Calculated properties

crystal & symmetry & system & method & mean electron mass [electron masses] \\
\hline
trigonal Y$_{2}$CI$_{2}$ & No. 164 & freestanding sheet, 1-layer-thick film & HSE06+D3 & 0.34 \\
trigonal GeBiTe$_{3}$ & No. 162 & freestanding sheet, 2 monolayers & r²SCAN+D3(BJ)-ATM & 0.12 \\
MgHg2Zn2Te5 & R3m & - & r2SCAN & 0.07 \\
monoclinic MgBrAt & No. 12 & freestanding sheet, 2 monolayers & optPBE-vdW & 0.23 \\